Calculated properties

Calculations on a Zr dopant on a Zn site (Zr_Zn) in B4 zinc oxide (charge +2, atom: O with 1 Zr at 1.99 Å and 3 Zn at 2.08 Å, 2.0 Å from the defect) with HSE06 ΔSCF on r2SCAN geometries (remark: such values missed their lab check) yield an O 1s binding energy shift with respect to the pristine bulk of 1.62 eV.